Computed values

RPBE//r2SCAN+rVV10 run on Cl-covered monoclinic HfO2(-111), 9.2 Cl atoms/nm², reaction Hf* + 4 Cl* + 4 HNMe2(g) → Hf vacancy + Hf(NMe2)4(g) + 4 HCl(g) at a top Hf atom (originally bonded to 4 O and 3 Cl), A = 1.31 nm² per surface cell (remark: r2SCAN+rVV10 missed its lab check on which materials etch; includes the strain of a crowded layer; may include a rearrangement of the surface) finished: energy of the overall reaction per atom removed = 1.88 eV
r2SCAN+rVV10//rev-vdW-DF2 run on adsorbed NO on N/Ti-terminated TiN(100) (remark: the same calculation in rev-vdW-DF2 missed its lab check on binding energies) finished: free energy of adsorption with harmonic vibrational contributions at 200 °C and 10 Pa = -0.83 eV, free energy of adsorption with harmonic vibrational contributions at 300 °C and 10 Pa = -0.57 eV, free energy of adsorption with harmonic vibrational contributions at 400 °C and 10 Pa = -0.32 eV
LAK run on cubic CaNiH3 (Pm-3m), crystal structure from r2SCAN finished: ballistic conductance per unit area across the (001) plane = 0.448 ×10¹⁵ S/m², ballistic conductance per unit area across the (110) plane = 0.559 ×10¹⁵ S/m², ballistic conductance per unit area across the (111) plane = 0.611 ×10¹⁵ S/m²
RPBE on rescaled rev-vdW-DF2 geometries run on substitutional I at the W site 5.1 Å below the Si-terminated (112) surface of tetragonal WSi2 (remark: the same calculation in rev-vdW-DF2 missed its lab check on pure metals; metastable, as a structure with a displaced host atom lies lower) finished: substitution energy of I for W (I referenced to gas-phase HI minus ½ H2, W to solid W) = 7.75 eV
transition-state theory on r2SCAN+rVV10 run on amorphous organosilicate dielectric (SiCOH) averaging 0.67 methyl groups per silicon atom (simulated as Si27C18O45H54), reaction Si-O + H2S → Si-SH + H-O of one molecule with one Si-O bond, at a typical Si–O–Si linkage of 148°, breaking bond 1.63 Å, target Si bonded to 3 O and 1 C, leaving O to 2 Si (remark: not checked against measurements; the glass is a bond-switching model; may be several orders of magnitude too high; rough, as the saddle's unstable mode wasn't resolved; no tunnelling or back reaction) finished: log10 of the rate constant in s⁻¹ from the pre-reaction complex at 25 °C = -22.6, common logarithm of the rate per bond in s⁻¹ at sorption equilibrium with 1 bar of gas at 25 °C = -30.3
r2SCAN+rVV10 run on a free-standing (010) film of 6 cation layers cut from polar orthorhombic (Pca21) Hf0.5Zr0.5O2, polar axis c, Hf and Zr in alternate planes, 1×2 cell, bare (remark: the same calculation in HSE06 missed its lab check; it may have no barrier to the lower form; only metastable; the k-mesh can miss a band edge) finished: ionization energy from the bulk VBM averaged over both surfaces = 7.73 eV
transition-state theory on rev-vdW-DF2//r2SCAN+rVV10 (no better than guessing on published processes) run on bare Mo(110) surface relative to amorphous SiO2 with 4.1 OH nm⁻², initial uptake of (tert-butylimido)tris(dimethylamido)tantalum with no inhibitor, partial pressure of the precursor: 10 Pa (remark: this method missed its lab check on sticking probabilities; first steps on ideal surfaces, not a film's selectivity; one patch of a glass that a learned potential made; the slab has a lower form; this approach missed its lab check on selectivity; uptake on Mo(110) may be too high) finished: log10 uptake rate on Mo(110) minus log10 uptake rate on SiO2 at 150 °C = 0.0, log10 uptake rate on Mo(110) minus log10 uptake rate on SiO2 at 250 °C = 0.0, log10 uptake rate on Mo(110) minus log10 uptake rate on SiO2 at 350 °C = 0.1
rev-vdW-DF2 run on C2H4 on N-terminated ε-TaN(10-11) finished: shortest C–Ta bond length between adsorbate and surface = 2.16 angstrom, r(C–H) within the adsorbate = 1.10 angstrom, C–C bond length in the adsorbate = 1.50 angstrom